Computed values

MgHg3SeTe3 (space group R3m) by PET-OMat-S (machine-learned potential) => lowest optical phonon at the zone centre (negative if imaginary) 17.97 cm⁻¹
rhombohedral Mg2NiCu3 (space group #166) by PBEsol => lowest optical phonon at the zone centre (negative if imaginary) 105.0 cm⁻¹, resistivity from phonons at 300 K (in the basal plane) 5.808 μΩ cm, resistivity from phonons at 300 K (along c) 9.171 μΩ cm, electron-phonon coupling constant λ 0.168, electrons' mean free path at 300 K 19.63 nm
VPbO2 (space group R-3m), +2% uniaxial strain along [1-100] by CHGNet 0.3.0 (machine-learned potential) => lowest optical phonon at the zone centre (negative if imaginary) -41.30 cm⁻¹
hexagonal Sn2CGe (space group #186), -3.6% biaxial strain in the (10-10) plane, other dimensions held by PET-OMat-S (machine-learned potential) => lowest optical phonon at the zone centre (negative if imaginary) 37.53 cm⁻¹
trigonal B4P3Sb (space group #156), +1% uniaxial strain along [1-100], other dimensions held by r2SCAN => lowest optical phonon at the zone centre (negative if imaginary) 110.3 cm⁻¹
triclinic RbB3S5 (space group #1) by MACE-MPA-0 (machine-learned potential) => lowest optical phonon at the zone centre (negative if imaginary) 54.70 cm⁻¹
rhombohedral HfZrCO (space group #160) by SevenNet-0 (machine-learned potential) => lowest optical phonon at the zone centre (negative if imaginary) 121.3 cm⁻¹
trigonal CsK2F3 (space group #164) by PBEsol => lowest optical phonon at the zone centre (negative if imaginary) 58.88 cm⁻¹
orthorhombic Li2AgAuTiS4 (space group #23) by PBEsol => lowest optical phonon at the zone centre (negative if imaginary) 26.87 cm⁻¹, mean electronic relative permittivity 6.423, long-wavelength refractive index (mean over directions) 2.534
tetragonal tantalum monoarsenide (space group #109) by AM05 => lowest optical phonon at the zone centre (negative if imaginary) 126.1 cm⁻¹
orthorhombic BaBiSe3 (space group #74) by PBEsol => lowest optical phonon at the zone centre (negative if imaginary) -41.46 cm⁻¹
tetragonal BaPdSiGe2 (space group #107), +3% biaxial strain in the (100) plane by HSE06 => lowest optical phonon at the zone centre (negative if imaginary) 94.29 cm⁻¹